First-principles data

Calculations on LaCO₃F in P6̄2m, No. 189 with PBEsol yield a heat of formation of -2.78 eV per atom.
With HSE06, we obtain for Ba₂ScTiO₆ in Fm3̄m, No. 225 (remark: doubtful: it includes the strain energy of another functional's geometry) a heat of formation of -3.02 eV per atom.
With PBEsol, we obtain for Zn₃InSnSe₂ in R3̄m, No. 166 a heat of formation of -0.08 eV per atom.
With PBEsol, we obtain for ordered CsPbI₁.₅ClBr₀.₅ in Amm2, No. 38 a heat of formation of -1.35 eV per atom.